Simulation summary

formula & case & method & remark & E_surf (mean of both faces, relative to the crystal and free NH3 and H2O at 0 K) [J/m^2] & energy with respect to the bulk monoclinic (P21/c) phase and isolated NH3 and H2O molecules at 0 K [meV per cation] & E_rel with respect to the lowest minimum located for this film [meV per cation] \\
\hline
unsupported 6-cation-layer ZrO2 (100) slab cleaved from the centrosymmetric orthorhombic Pbcn phase & indexed on a 5.0 × 5.6 × 5.2 Å cell, with 1 × (O replaced by NH) on each face per 29 Å² cell & r2SCAN+rVV10 & not checked against measurements; the Pbcn crystal isn't quite a minimum; it may have no barrier to the lower form; only metastable & 2.75 & 973.5 & 128 \\